Crystal  Space group  System  Theory  Result  expt.
chalcopyrite ZnSnAs2  I-42d  -  r²SCAN  crystal density 5.480 g/cm3; average nearest-neighbor distance 2.505 Å; unit-cell parameter a 5.864 Å; cell length c 11.77 Å; mean As–neighbor distance (4 nearest neighbors) 2.545 Å  density 5.533 g/cm³ (X-ray), a = 5.852 Å
Y2Al2SiGe  C2/m  m/n superlattice, m = 2, n = 2  GGA-PBE  density of states within about 0.4 eV of the Fermi energy 0.303 states/eV per atom  -
ZrTiSiGe  Pm  m/n superlattice, m = 1, n = 1  AM05  density of states within about 0.4 eV of the Fermi energy 0.384 states/eV per atom  -
HfZrCN  C2/m  m/n superlattice, m = 1, n = 1  GGA-PBE  mean atomic volume 12.4 Å3/atom  -
Pt4GeSi3  Pm  -  GGA-PBE  density of states within about 0.4 eV of the Fermi energy 0.263 states/eV per atom  -
WMoSe2S2  P-6m2  m/n superlattice, m = 2, n = 2  DFT-LDA  harmonic mean of the directional hole effective masses 0.749 m_e  -
Ba2AgAuBi2  P-3m1  m/n superlattice, m = 2, n = 2  GGA-PBE  crystal density 8.113 g/cm3; average nearest-neighbor distance 3.160 Å; unit-cell parameter a 4.996 Å; cell length c 18.89 Å; mean Ag–neighbor distance (3 nearest neighbors) 2.885 Å; mean Au–neighbor distance (3 nearest neighbors) 2.885 Å  -
YNiIr  Pma2  2 + 2 superlattice  PET-OMat-S (machine-learned potential)  bulk modulus K 151 GPa  -